Calculated properties

| Crystal | Symmetry | Theory | Remark | Result |
|---|---|---|---|---|
| orthorhombic Sn<sub>3</sub>O<sub>2</sub>F<sub>2</sub> | No. 36 | HSE06 | - | calculated bandgap 1.4 eV |
| rhombohedral ScInSi<sub>2</sub>Se<sub>6</sub> | No. 146 | the study of doping limits (r2SCAN+rVV10, against HSE06's band edges) | - | p-type dopability limit above the valence band edge 0.69 eV; CBM energy minus n-type Fermi-level pinning energy 0.11 eV; max(n-type doping limit below CBM, p-type doping limit above VBM) 0.69 eV |
| KV2Mo2O8(AsO4) | P-1 | r2SCAN+rVV10 | - | density 3.74 g/cm^3; energy relative to competing phases 57 meV atom⁻¹; cohesive energy 5.52 eV per atom |
| monoclinic Nb<sub>7</sub>Pd<sub>4</sub>Pt<sub>12</sub>Au<sub>4</sub>(001) surface | No. 8 | RPBE | on the Pd2Au side of (001), next to Au and Pd | dissociative chemisorption energy of H<sub>2</sub>O with fragments on neighbouring sites at the RPBE level 0.86 eV |